Calculated properties

Formula & Space group & System & Theory & Result \\
\hline
ordered ScCuGe0.5Si0.5Sb & P-4m2 & - & PBEsol & bulk modulus 92 GPa \\
Nb2Pd3Ag & P4mm & on the lattice of Hf2Pd3Ag & LDA & computed band gap Eg 0.00 eV \\